| compound | symmetry | case | method | remark | ²⁹Si Fermi contact term [MHz] | anisotropic ²⁹Si hyperfine constant b (A∥ = a + 2b) [MHz] |
|---|---|---|---|---|---|---|
| α-quartz silica | P3221 | sulfur–hydrogen complex (S_O–H_i), charge 0, spin 1/2, about C1 symmetry, nucleus: Si with 3 O at 1.60 to 1.61 Å and 1 S at 2.08 Å, 2.91 Å from the atom with the most spin | HSE06 | this charge is never the stable one; the isotropic part lacks core polarization | -7.87 | -1.75 |
| zinc-blende Si0.5Ge0.5 | F-43m | phosphorus–oxygen complex (P_Ge–O_i), an ordered alloy, charge 0, spin 1/2, about Cs symmetry, nucleus: Si with 1 P at 2.31 Å and 3 Ge at 2.39 to 2.41 Å, 2.31 Å from the atom with the most spin | r2SCAN on HSE06 geometries | this charge is never the stable one; probably depends on the cell's size; sensitive to the k-mesh; the isotropic part lacks core polarization | -33.1 | -3.67 |
| 4H-silicon carbide | - | aluminum–aluminum complex (Al_Si–Al_Si), 4H polytype, charge 0, spin 1, on the quasi-cubic site of Si and the quasi-cubic site of Si, about Cs symmetry, nucleus: Si with 4 C at 1.86 to 1.89 Å, 3.57 Å from the atom with the most spin, mean of 2 alike | HSE06 | the ground state is unsure; probably depends on the cell's size; the isotropic part lacks core polarization | 8.51 | -0.34 |
| silicon | - | arsenic–sulfur complex (As_Si–S_Si), charge 0, spin 1/2, about Cs symmetry, nucleus: Si with 1 S at 2.30 Å and 3 Si at 2.33 to 2.35 Å, with the most spin, mean of 2 alike | PBEsol on HSE06 geometries | the cell is far too small for this state; the isotropic part lacks core polarization | -22.4 | -7.69 |
| zircon-type ZrSiO4 | - | vacancy–hydrogen complex (V_O–H_i), charge -2, spin 1/2, about C1 symmetry, nucleus: Si with 4 O at 1.59 to 1.64 Å, 3.23 Å from the atom with the most spin | HSE06 | the isotropic part lacks core polarization | -10.6 | -0.85 |
| α-quartz germanium dioxide | - | aluminum–silicon complex (Al_Ge–Si_Ge), charge +1, spin 1, about C1 symmetry, nucleus: Si with 4 O at 1.60 to 1.70 Å, part of the defect, 4.53 Å from the atom with the most spin | HSE06 | the isotropic part lacks core polarization | 14.3 | -0.39 |
| beta-silicon nitride | P63/m | hafnium–oxygen complex (Hf_Si–O_i), charge -1, spin 1/2, about C1 symmetry, nucleus: Si with 4 N at 1.76 to 1.85 Å and 1 O at 1.79 Å, 1.79 Å from the atom with the most spin | DD-PBE0 on HSE06 geometries | this charge is never the stable one; the isotropic part lacks core polarization | 28.1 | -1.20 |
| Si2N2O | Cmc21 | F on O's site next to P on Si's site, charge -1, spin 1/2, about C1 symmetry, nucleus: Si with 1 O at 1.64 Å and 3 N at 1.66 to 1.76 Å, 3.42 Å from the atom with the most spin, mean of 2 alike | HSE06 | this charge is never the stable one; the isotropic part lacks core polarization | -29.9 | -2.85 |
| hafnium silicate | I41/amd | lanthanum–vacancy complex (La_Hf–V_O), charge +2, spin 1/2, about C1 symmetry, nucleus: Si with 4 O at 1.61 to 1.65 Å, 2.88 Å from the atom with the most spin | PBEsol on HSE06 geometries | the defect's images may have set the spin's place; the isotropic part lacks core polarization | 10.2 | -0.45 |
| m-hafnium oxide | - | aluminum–silicon complex (Al_Hf–Si_Hf), charge 0, spin 1/2, about C1 symmetry, nucleus: Si with 4 O at 1.64 to 1.66 Å, part of the defect, 2.87 Å from the atom with the most spin | PBEsol on HSE06 geometries | a lower, rearranged state exists; the isotropic part lacks core polarization | 16.2 | -0.58 |
| hexagonal lanthanum oxide | P-3m1 | silicon–oxygen complex (Si_La–O_i), charge 0, spin 1/2, about C1 symmetry, nucleus: Si with 4 O at 1.65 to 1.66 Å, part of the defect, 3.07 Å from the atom with the most spin | DD-PBE0 on HSE06 geometries | this charge is never the stable one; the isotropic part lacks core polarization | 16.3 | -0.58 |
| sapphire (alumina) | - | silicon–vacancy complex (Si_Al–V_Al), charge -1, spin 1/2, about C1 symmetry, nucleus: Si with 6 O at 1.75 to 1.88 Å, part of the defect, 7.92 Å from the atom with the most spin | PBEsol on HSE06 geometries | the isotropic part lacks core polarization | 0.39 | -0.08 |